crystal; symmetry; theory; result
Cr3P; I-4; r²SCAN; "field gradient Vzz (P) 1.70 ×10²¹ V/m²; field gradient's asymmetry (P) 0.12"
TiTcBe4; F-43m; r²SCAN; magnetic moment 0.02 μB per atom
ScHfRuRh; F-43m; r²SCAN; "nearest neighbours (Hf–Ru) 2.79 Å; nearest neighbours (Sc–Rh) 2.79 Å; nearest neighbours (Sc–Ru) 2.79 Å"
TiIrAu; C2/m; r²SCAN; "states at the Fermi level per eV per atom of its element (Ti 3d) 0.75; states at the Fermi level per eV per atom of its element (Ir 5d) 0.48; states at the Fermi level per eV per atom of its element (Au 5d) 0.061"
Tl3Np2VS6; C2/m; r²SCAN; volume 25.3 Å³ per atom
Pd14Te; P-1; r²SCAN; "electrons per atom (filled shells, Pd 4d) 9.3; band centre from the Fermi level (filled shells, Pd 4d) -2.53 eV; electrons per atom (filled shells, Te 5s) 1.7; band centre from the Fermi level (filled shells, Te 5s) -12.45 eV; electrons per atom (filled shells, Te 5p) 3.7; band centre from the Fermi level (filled shells, Te 5p) -5.38 eV"
MgNi3(P2O7)2; P21/c; r2SCAN+U; "nearest neighbours (P–O) 1.50 Å; nearest neighbours (Ni–O) 2.01 Å; nearest neighbours (Mg–O) 2.17 Å"
CeAcSbO2; I4mm; r²SCAN; formation energy -2.92 eV per atom
TaNb4Sn; C2/m; r²SCAN; "electrons per atom (filled shells, Ta 5d) 3.9; band centre from the Fermi level (filled shells, Ta 5d) -1.81 eV; electrons per atom (filled shells, Nb 4d) 4.3; band centre from the Fermi level (filled shells, Nb 4d) -1.83 eV; electrons per atom (filled shells, Sn 5s) 1.2; band centre from the Fermi level (filled shells, Sn 5s) -8.36 eV"
YbCuSb2; P4/nmm; r²SCAN; "mean Bader charge (Yb) 1.43 e; mean Bader charge (Cu) -0.15 e; mean Bader charge (Sb) -0.64 e"
Rb2NiPd2O6; C2/m; r2SCAN+U; "mean Bader charge (Rb) 0.86 e; mean Bader charge (Ni) 1.30 e; mean Bader charge (Pd) 1.44 e; mean Bader charge (O) -0.98 e"
Mg2NiSn2; C2/m; r²SCAN; "interband ε2 (0.5 eV) 42; interband ε2 (0.75 eV) 40; interband ε2 (1 eV) 24; interband ε2 (1.25 eV) 18; interband ε2 (1.5 eV) 18; interband ε2 (2 eV) 20"